At the DFT-r2SCAN level, Co2Pd6B in Fm-3m, #225 shows a formation energy of -0.1 eV/atom.

According to DFT-r2SCAN, MnCu3 in Pm-3m has a formation energy of 0.0 eV/atom.

According to DFT-r2SCAN, CrNb12O10 in P4/mmm has a formation energy of -1.9 eV/atom.

At the r2SCAN+rVV10 level, Ge5Te3 in P-3m1, #164 shows a formation energy of 0.0 eV/atom.

At the DFT-r2SCAN level, SrW5Ge3 in P-1 shows a formation energy of -0.1 eV/atom.

At the DFT-r2SCAN level, Zr3MnCo2O in Fd-3m shows a formation energy of -1.0 eV/atom.

According to r2SCAN+rVV10, manganese(II) telluride in F-43m, #216 has a formation energy of -0.5 eV/atom. In experiments on MnTe (P63/mmc), the formation enthalpy is -26.6 kcal/mol (298 K, calorimetry).

At the r2SCAN+rVV10 level, Sc2SnTe5 in Cm, #8 (non-spin-polarized) shows a formation energy of -1.0 eV/atom.

At the r2SCAN+rVV10 level, Sn3Se7 in P-1 shows a formation energy of -0.4 eV/atom.

According to DFT-r2SCAN, BaCrHfO6 in P-421m, #113 has a formation energy of -2.8 eV/atom.

According to r2SCAN+rVV10, AuZn2Bi in P21/m, #11 has a formation energy of -0.1 eV/atom.

At the r2SCAN+rVV10 level, GaMoSbSe5 in P1, #1 shows a formation energy of -0.5 eV/atom.